Al-doped HfO₂/SiO₂/Si(001), Si dangling bond (backed by two Si and one O) (charge 0; spin moment 1 μB; 0.5 Å into the Si from the Si/SiO2 interface at the channel's lower face; nearest its centre are Si at 0.0 Å, O at 1.7 Å and Si at 2.3 Å) in a stack / PBEsol on HSE06 geometries (remark: atoms' shifts narrowly missed their lab check; one small model of the interface) / defect-induced initial-state ΔE_B(Si 2p) for one atom at a distance of 0.0 Å from the defect center: 0.11 eV / defect-induced initial-state ΔE_B(O 1s) for one atom at a distance of 1.7 Å from the defect center: 0.08 eV / mean initial-state Si 2p core-electron binding energy shift (ΔCEBE) induced by the defect on 2 atoms lying 2.3 Å from its centre: 0.06 eV / defect-induced initial-state ΔE_B(Si 2p) for one atom at a distance of 3.1 Å from the defect center: 0.02 eV / defect-induced initial-state ΔE_B(Si 2p) for one atom at a distance of 3.6 Å from the defect center: 0.01 eV / defect-induced initial-state ΔE_B(Si 2p) for one atom at a distance of 3.7 Å from the defect center: 0.01 eV